First-principles data

PBE predicts that BAlSb2 in R3m (remark: doubtful) has a density of states within about 0.2 eV of the Fermi level of 0.045 states/eV per atom.

SevenNet-0 (machine-learned potential) predicts that tetragonal AgPbAs in P42/mmc, tetragonal has a lowest optical phonon at the zone centre (negative if imaginary) of -49.95 cm⁻¹.

SevenNet-l3i5 (machine-learned potential) predicts that monoclinic Sc4InN5 in C2/m, monoclinic (+1% equibiaxial strain in (001)) has a volume of 12 Å³/atom.

LDA predicts that monoclinic InBN2 in Cm, monoclinic ([010] axis strained uniaxially by +2%) has a volume of 11 Å³/atom.

LDA gives orthorhombic W3GeO8 in Pmmm, orthorhombic (remark: doubtful: it includes the strain energy of another functional's geometry) a formation energy of -2.2 eV/atom.

PET-OMAD-S (machine-learned potential) predicts that tetragonal La2Sc2SnSi in I4mm, tetragonal has a volume of 26 Å³/atom.

LAK gives rhombohedral Ge2ZrSnO6 in R3m, rhombohedral (+1% equibiaxial strain in (10-10)) (remark: doubtful) a hole mass (harmonic mean over directions) of 2.231 m_e.

PET-OMat-S (machine-learned potential) predicts that rhombohedral Mn2Ir4HgGe in R-3m, rhombohedral (-3% equibiaxial strain in (0001)) has an energy relative to the unstrained cell of 27.66 meV/atom and a mean in-plane stress, positive in tension of -9.691 GPa.